According to r²SCAN, the (101) facet of orthorhombic TaCoSi [Pnma] (spin polarization neglected) has a work function of 4.2 eV.
According to r²SCAN, the (112) facet of monoclinic Ta10C9 [C2/m] has a surface energy of 2.9 J/m².
At the r²SCAN level, rhombohedral BaScS2 [R-3m] shows a magnetic moment of 0.0 μB per atom.
At the r²SCAN+U level, YCuO2 [I4/mmm] shows a volume of 16 Å³ per atom.